At the r2SCAN molecular dynamics level, the recoil ejection of Hf from the surface of hydroxylated monoclinic HfO$_{2}$(-111) (2.3 terminal and 2.3 bridging OH per nm²) with OH replaced by F at 3.1 per nm² (kick along the outward normal to the Hf atom, which has 6 Hf-O and 1 Hf-F bonds to the surface and lies 2.01 Å below the highest atom, 1.31 nm² cell at 0 K, one trajectory after a recoil of 24.01 eV, the departing fragment being the kicked atoms with any ligands that hung on them, less any that have broken away) shows a rise of the leaving fragment at t = 124.3 fs of 3.50 Å, a rise of the leaving fragment at t = 163.87 fs of 4.02 Å, a rise of the leaving fragment at t = 193.87 fs of 4.50 Å and a rise of the leaving fragment at t = 225.98 fs of 5.01 Å.